formula	symmetry	system	theory	remark	result
6-atom Ni cluster on α-SiO2(101) (cristobalite) with a surface F density of 4.9 nm⁻²	-	lowest-energy isomer identified, without surface reaction	HSE06+D3(BJ)//r2SCAN+rVV10	the same calculation in r2SCAN+rVV10 missed its lab check; an atom lies within the surface; includes the cost of raising sunken adatoms to the surface; rests on an intact structure that is metastable against reacting with the surface; the program warned about an electronic state	energy gain per atom on clustering of isolated adatoms (positive if clustering is favorable) 1.74 eV
MoSi2	I4/mmm	slip by [100] on (011), between atomic planes 0.97 Å apart, under 2% tensile biaxial strain in the plane	PBEsol on r2SCAN geometries	not checked against measurements	unstable stacking fault energy γ_usf with relaxation only normal to the slip plane 1913 mJ/m²
monoclinic ZrO2	P21/c, no. 14	Na interstitial	DD-RSH-CAM	a lower state may be missing; this method missed its lab check	donor level (0/+) above Ev 5.71 eV; donor ionization energy (0/+) 0.58 eV
the second transition state in the aqueous cleavage of the Si-N bond of Si(OH)2-NH in the ring Si(OH)2NH(SiH2NH) (a cluster model of silicon nitride) by water	-	3 further explicit waters, in pure water, associative path; at this point: Si-N breaks and 3 H transfers	ωB97M-V/SMD//B3LYP-D4	-	Si(central)–N(leaving) Wiberg index 0.22; partial charge on the central Si from IAO population analysis 1.80 e; IAO charge on the leaving N -0.99 e